{"compound": "Pa₃UN₇", "space_group": "Cmcm", "method": "DFT (r2SCAN)", "calculated least direct gap with spin-orbit coupling [eV]": 1.29}
{"compound": "Rb₄HgAs₂", "space_group": "R3̄m", "method": "r²SCAN+rVV10", "calculated least direct gap with spin-orbit coupling [eV]": 0.94}
{"compound": "HgAuI₃", "space_group": "P1̄", "method": "r²SCAN+rVV10", "calculated least direct gap with spin-orbit coupling [eV]": 1.60}
{"compound": "CaLaAuTe3", "space_group": "Cmcm", "method": "r²SCAN+rVV10", "calculated least direct gap with spin-orbit coupling [eV]": 1.01}
{"compound": "NaInTa(PO₄)₃", "space_group": "R3c", "method": "DFT (r2SCAN)", "calculated least direct gap with spin-orbit coupling [eV]": 3.76}
{"compound": "Ba₂TeCl₂", "space_group": "P3̄m1", "method": "r²SCAN+rVV10", "calculated least direct gap with spin-orbit coupling [eV]": 3.32}
{"compound": "AcAgS₂", "space_group": "P4̄2₁m", "method": "r²SCAN+rVV10", "calculated least direct gap with spin-orbit coupling [eV]": 1.62}
{"compound": "Cs₂BaOsO₆", "space_group": "Fm3̄m", "method": "DFT (r2SCAN)", "calculated least direct gap with spin-orbit coupling [eV]": 1.39}
{"compound": "Rb₂SiTeSeS", "space_group": "C2/m", "method": "r²SCAN+rVV10", "calculated least direct gap with spin-orbit coupling [eV]": 2.34}
{"compound": "Tl₂BiGaI₆", "space_group": "R3", "method": "r²SCAN+rVV10", "calculated least direct gap with spin-orbit coupling [eV]": 0.27}
{"compound": "La3AcO4Cl4", "space_group": "Pmm2", "method": "DFT (r2SCAN)", "calculated least direct gap with spin-orbit coupling [eV]": 4.57}
{"compound": "AsI₃", "space_group": "R3̄", "method": "r²SCAN+rVV10", "calculated least direct gap with spin-orbit coupling [eV]": 2.15}